Simulation summary

crystal  space group  method  formation energy per O atom by the RPA [eV]
YAgO₂  P6₃/mmc  derived from the RPA on formation and cohesion (on r2SCAN's orbitals)  -5.00
Ra2LaTaO6  R-3  derived from the RPA on formation and cohesion (on r2SCAN's orbitals)  -5.49